Computed values

ZrTi6Sb6 (space group P6/mmm, no. 191) was studied in r²SCAN, where its optical dielectric constant (real part, 633 nm) equals 5.5 and its imaginary permittivity ε″ at 633 nm equals 19.
Sr6AmO8 (space group Fm-3m, no. 225) was studied in r²SCAN, where its mean Bader charge on strontium atoms equals 1.56 e, its mean Bader charge on americium atoms equals 2.20 e and its mean Bader charge on oxygen atoms equals -1.44 e.
BaAgF5 (space group C2/c) was studied in r²SCAN, where its ΔE_hull equals 35 meV per atom, its cohesive energy equals 3.81 eV per atom and its theoretical density equals 5.28 g/cm^3.
CuCoF7 (space group Imma, no. 74) was studied in r2SCAN+U, where its EFG tensor eigenvalue V_zz for Cu equals -2.37 ×10²¹ V/m², its η_Q(Cu) equals 0.37, its magnitude of C_Q(Cu) equals 12.6 MHz, its highest NQR transition frequency for Cu equals 6.43 MHz, its EFG tensor eigenvalue V_zz for Co equals 17.9 ×10²¹ V/m² and its η_Q(Co) equals 0.16.
Within r²SCAN, IrAsO4 (space group I41md, no. 109) is found to have a Fermi-level density of states of 0.28 per eV per atom.
Within r2SCAN+rVV10, HfCuBi (space group I4/mmm) is found to have an interband contribution to ε_2 at 0.5 eV of 42, an interband contribution to ε_2 at 0.75 eV of 26, an interband contribution to ε_2 at 1 eV of 44, an interband contribution to ε_2 at 1.25 eV of 39, an interband contribution to ε_2 at 1.5 eV of 34 and an interband contribution to ε_2 at 2 eV of 21.
Within r2SCAN+rVV10, Sr6PdBi2 (space group P-62m, no. 189) is found to have an EFG tensor eigenvalue V_zz for Pd of 7.13 ×10²¹ V/m², a η_Q(Pd) of 0.00, a magnitude of C_Q(Pd) of 114 MHz, a highest NQR transition frequency for Pd of 34.1 MHz, an EFG tensor eigenvalue V_zz for Bi of -1.05 ×10²¹ V/m² and a η_Q(Bi) of 0.00.
Sr3Pd2Sn2 (space group Pbcm, no. 57) was studied in r²SCAN, where its partial DOS of Sr 4d states at E_F per eV and Sr atom equals 0.25, its partial DOS of Pd 4d states at E_F per eV and Pd atom equals 0.21, its partial DOS of Sn 5s states at E_F per eV and Sn atom equals 0.020 and its partial DOS of Sn 5p states at E_F per eV and Sn atom equals 0.54.
Ra3TiS5 (space group I4/mcm, no. 140) was studied in r2SCAN+rVV10, where its VB1–VB2 splitting equals 0.01 eV.
Within r²SCAN, Hf3Pd (space group P4/mmm, no. 123) is found to have an interband contribution to ε_2 at 3 eV of 11 and an interband contribution to ε_2 at 5 eV of 11.
Within r²SCAN, Pd3ZnB (space group Cmmm) is found to have a mean Bader charge on palladium atoms of -0.23 e, a mean Bader charge on zinc atoms of 0.43 e and a mean Bader charge on boron atoms of 0.25 e.
Bi2NiAlO6 (space group R3, no. 146) was studied in r²SCAN, where its avg. spin mag. moment per Ni (own + induced) equals 2.24 μ_B.
Within r²SCAN, Hf2TiIr2In3 (space group Amm2) is found to have an unscreened intraband plasma energy of 2.46 eV, a lowest bare plasma energy over all polarisations of 1.72 eV, a position of the lowest plasmon resonance of 14.35 eV, a fraction of incident sunlight absorbed by an opaque specimen of 40 %, a VLT (10 nm film) of 18 % and a spectral width of the hyperbolic regime of 0.00 eV.
C3H5N (space group Pnma, no. 62) was studied in r2SCAN+rVV10, where its theoretical direct gap E_g^dir equals 6.55 eV.
Within r²SCAN, ScZrZn2 (space group P4/mmm, no. 123) is found to have a K_0 of 96 GPa.
CaMg14ZnO16 (space group P4/mmm, no. 123) was studied in r²SCAN, where its pressure derivative of the band gap equals 43.3 meV/GPa, its theoretical volumetric deformation potential of the energy gap equals -7.03 eV and its bulk modulus equals 162 GPa.